DFT-PBEsol predicts that the band of the antisymmetric deformation of CH3 bonded to C (2 modes per cell) at the reacting site after the step O-H* + SiMe3(OEt) → O-SiMe2(OEt)* + CH4 on α-cristobalite SiO2(101) with 4.9 single silanols per nm² (1.6 nm² cell) (remark: not checked against measurements; the product may have lower forms) has an integrated IR absorption intensity per cell, polarised along the surface normal of 3.4 km/mol.